- BaGeTeO<sub>6</sub> in P312: r²SCAN+rVV10 mean atomic volume 15 A^3/atom
- LiMgInF<sub>6</sub> (11-20) surface in P321, against: InP: band alignment (HSE06, as a correction to r²SCAN+rVV10) electron injection barrier from InP at the most stable face (HSE06) 0.68 eV, VBO for holes coming from InP (HSE06, most stable face) 5.64 eV, lower of the HSE06 electron and hole injection barriers from InP 0.68 eV
- Ag11Bi in C2/m: DFT (PBEsol) mean atomic volume 18 A^3/atom
- Mg(ClO<sub>4</sub>)<sub>2</sub>·4H<sub>2</sub>O in C2/m: r²SCAN+U, scaled to measurement Mn²⁺ emission energy (r2SCAN+U) 1.55 eV